At the r²SCAN level, platinum substituting for iridium (Pt_Ir) (next to 4 Ir and 4 Ni) in orthorhombic La-Ir-Ni compound La₂Ir₅Ni₅ (space group Pmmm) (substituted fraction x = 1/10) shows an electronic DOS in a window of about ±0.4 eV centered on the Fermi energy of 0.879 states/eV per atom.
According to WC, tetragonal Zr₂Ti₂CrN₅ (zirconium titanium chromium nitride) (space group I4/mmm) has an electronic DOS in a window of about ±0.4 eV centered on the Fermi energy of 0.396 states/eV per atom, a spin polarisation in the vicinity of the Fermi level of 3.73 % and a maximum local spin moment of 2.642 μ_B.